Computed values

At the HISS level, interstitial C near the interface between nitrided SiO2 and the polar faces of 4H-SiC (0.6 Å into the amorphous SiO2 from interface 2, the C face, (000-1), of 4H-SiC against nitrided SiO2, bonded to 1 C + 1 O at charge +2, bonded to 1 C + 1 O + 1 Si at charge -2) (remark: one site in one model; includes a wider rearrangement of the stack; the same calculation in HSE06 missed its lab check) shows an effective correlation energy U for defect charge q = +1 of -0.91 eV.